rock-salt AgCl (Fm-3m), +1.12% shear strain between [110] and [001] | PET-OMAD-S (machine-learned potential) | energy relative to the unstrained cell: 0.039 meV/atom | shear stress: 0.055 GPa